Q: What does HSE give for the (010) surface of Y6GaTe5 (C2/m) (12.8 Å film) (remark: doubtful: it includes the strain energy of another functional's geometry)?
A: The E_surf is 0.66 J/m2.

Task: estimate the PBEsol+DMFT result for the HfTiGe(001) surface (I4/mmm, No. 139) (7.4 Å film).
Answer: largest screened d-shell local moment in the paramagnetic phase 0.274 μ_B, max. instantaneous d moment 1.640 μ_B and quasiparticle mass enhancement 1.150

Task: estimate the LAK result for a neutral Mg vacancy in MgCd3Se4 (P3m1) (32-atom cell).
Answer: calculated maximum gap around the Fermi energy 1.210 eV and calculated HOMO-LUMO gap 0.241 eV

Task: estimate the PET-OMat-S (machine-learned potential) result for Ta₄ScV₇ (Cmm2, No. 35) (close pair).
Answer: energy of the pair relative to the two isolated defects -0.297 eV

Task: estimate the r²SCAN result for the PrAlH₆(112̄0) surface (R3̄m, No. 166) (12.6 Å film).
Answer: highest spin magnetic moment among all atomic sites 1.844 μ_B

Task: estimate the BEEF-vdW result for the L12 VPd₃(111) surface (11.1 Å film).
Answer: net spin moment 0.34 Bohr magnetons per atom

Task: estimate the MACE-MPA-0 (machine-learned potential) result for Ac₄Cu₄O₄Se₃S (I4mm, No. 107).
Answer: volume per atom 19.6 Å³ per atom

Q: What does GGA-PBEsol give for WMo₂Cr (P4mm, No. 99)?
A: The second-order elastic constant C13 is 183.0 GPa, the second-order elastic constant C33 is 507.8 GPa, the second-order elastic constant C44 is 104.5 GPa, the Poisson's ratio νH in the Hill approximation is 0.309, the polycrystalline longitudinal sound velocity is 6.079 km s⁻¹ and the polycrystalline transverse sound velocity is 3.194 km s⁻¹.

Q: What does r²SCAN give for Sr_La in CaLa₂Cu₃ (P4/mmm, No. 123) (1 in 8)?
A: The lattice parameter along the a axis is 3.605 Å, the lattice parameter c is 10.94 Å, the mean distance between the dopant and its 8 nearest neighbours is 3.300 Å and the volume change per atom is 0.487 %.

Q: What does vdW-DF3-opt2 give for the V₃Mo₃Si₂(101̄0) surface (R32, No. 155) (9.7 Å film)?
A: The density of states N(E) averaged over approximately EF ± 0.2 eV is 0.912 states/eV per atom.

Q: What does r2SCAN+D3(BJ) give for an ultrathin sheet of SbSe (C2/m, No. 12) (3 layers)?
A: The workfunction is 4.79 eV.

Q: What does MS1 give for a neutral Ti vacancy (site 3 of 5) in BaTi5O11 (P21/c) (68-atom cell)?
A: The M_tot per cell is 2 μ_B and the highest spin magnetic moment among all atomic sites is 0.706 μ_B.

Task: estimate the HSE result for the TaPt₂(001) surface (I4/mmm, No. 139) (8.4 Å film).
Answer: calculated band gap 0.00 eV

Q: What does r²SCAN give for KLiCdO₂ (C2/m, No. 12)?
A: The CBM effective mass is 0.40 m0.

Task: estimate the PET-OMAD-S (machine-learned potential) result for SnCd₃S₄ (I4̄2m, No. 121).
Answer: heat of formation -0.49 eV/atom

Q: What does r²SCAN give for the Ti₂MoAu(110) surface (P4/mmm, No. 123) (4.5 Å film)?
A: The E_surf is 1.96 J/m2.

Q: What does SG4 give for a neutral Ag vacancy (site 2 of 4) in Ag7Cu (P4/mmm) (32-atom cell, Cu-rich) (remark: doubtful: it includes the strain energy of another functional's geometry)?
A: The formation enthalpy is 1.21 eV.

Task: estimate the PET-OMat-S (machine-learned potential) result for Hᵢ× in Ag₈P (I4/mmm, No. 139) (27-atom cell, Ag-rich).
Answer: formation enthalpy 0.57 eV

Q: What does r²SCAN give for W_Zr (8-fold site) in Zr₅MnSb₃ (P6₃/mcm, No. 193) (1 in 20)?
A: The lattice parameter along the a axis is 8.637 Å, the lattice parameter c is 5.793 Å, the mean distance between the dopant and its 8 nearest neighbours is 2.979 Å and the volume change per atom is -1.512 %.

Task: estimate the PET-OMat-S (machine-learned potential) result for Ga_Pt in Sc₄Pt₂PdCu (R3̄m, No. 166) (1 in 8).
Answer: energy of substitution 1.29 eV

Q: What does optB86b-vdW give for Ag₃Al₂GaS₆ (P31m, No. 157)?
A: The heat of formation is -0.72 eV/atom.

Task: estimate the HSE result for the (11-20) surface of In2Al3P4Sb (R3m) (4.1 Å film).
Answer: valence band maximum below the vacuum level 6.04 eV

Q: What does AM05 give for KAgReBr₃Cl₃ (P1, No. 1) (remark: doubtful: it includes the strain energy of another functional's geometry)?
A: The heat of formation is -0.71 eV/atom.

Task: estimate the N12-SX result for a (010)-oriented surface of durangite (NaAlAsO₄F) (8.5 Å film).
Answer: calculated lowest direct band-gap energy E_dir 1.677 eV